Simulation summary

sodium manganese scandium selenide (Na3Mn2ScSe6) (space group C2/m, monoclinic) / r2SCAN / mean atoms-in-molecules (AIM) basin volume for Na 9.5 Å^3 / mean atoms-in-molecules (AIM) basin volume for Mn 11.5 Å^3 / mean atoms-in-molecules (AIM) basin volume for Sc 10.6 Å^3 / mean atoms-in-molecules (AIM) basin volume for Se 33.6 Å^3
CSi3Sm5 (space group P63/mcm, hexagonal) / r2SCAN / volume 23.9 Å^3/atom
terbium nickel bromide (Tb6NiBr10) (space group P-1, triclinic) / r2SCAN+rVV10 (remark: 4f levels left out) / theoretical minimum direct band gap 0.58 eV
rubidium chromium vanadium sulfide (RbCrVS3) (space group P21/m, monoclinic) / r2SCAN / Rb 4p electron count per atom (filled states) 6.0 / rubidium 4p band centre (filled states only, valence band top at zero) -11.84 eV / Cr 3d electron count per atom (filled states) 4.9 / chromium 3d band centre (filled states only, valence band top at zero) -2.12 eV / V 3d electron count per atom (filled states) 3.8 / vanadium 3d band centre (filled states only, valence band top at zero) -2.42 eV
Ba2F6OSn (space group Cc, monoclinic) / HSE06 / theoretical bandgap 6.13 eV
Ca2IrGa3 (space group P63/mmc) / r2SCAN / average Ca Bader charge 1.32 e / average Ir Bader charge -1.65 e / average Ga Bader charge -0.33 e
scandium silver telluride (Sc7Ag2Te2) (space group Imm2, orthorhombic) / r2SCAN / 11 component of the elastic stiffness tensor in Voigt notation 94.5 GPa / 12 component of the elastic stiffness tensor in Voigt notation 63.0 GPa / 13 component of the elastic stiffness tensor in Voigt notation 55.1 GPa / 22 component of the elastic stiffness tensor in Voigt notation 122 GPa / 23 component of the elastic stiffness tensor in Voigt notation 47.5 GPa / 33 component of the elastic stiffness tensor in Voigt notation 109 GPa
BCrNa3O7P (space group P21/m, monoclinic) / r2SCAN+U shifted to the HSE06 gap / photon energy at which the direct absorption coefficient reaches 1 μm⁻¹ 5.38 eV / theoretical onset–gap separation (E_onset − E_gap) 0.22 eV / photon energy at which the direct absorption coefficient reaches 10 μm⁻¹ 6.24 eV / absorption coefficient at 589 nm from direct transitions 0.00 per μm / η_max of an ideal 0.5 μm thick solar cell (direct transitions only) 0.0 %
sodium scandium aluminum oxide (Na4Sc3AlO8) (space group R-3m, rhombohedral) / r2SCAN / VB1–VB2 splitting 0.00 eV
Br6Cs2KP (space group P21/c, monoclinic) / r2SCAN+rVV10 / absolute value of the nuclear quadrupole coupling constant of potassium 0.320 MHz / highest ν_NQR(K) 0.164 MHz / electric field gradient (EFG) Vzz at phosphorus nuclei -0.037 ×10²¹ V/m² / EFG asymmetry parameter η at the P site 0.33
AgAt2Li (space group P3m1, trigonal) / HSE06 / theoretical minimum direct band gap 2.28 eV / theoretical SOC-corrected band gap 1.44 eV / theoretical lowest direct bandgap including spin-orbit interaction 1.44 eV
yttrium iridium germanide (Y2Ir2Ge) (space group C2/c, monoclinic) / r2SCAN / average Y Bader charge 1.70 e / average Ir Bader charge -1.57 e / average Ge Bader charge -0.25 e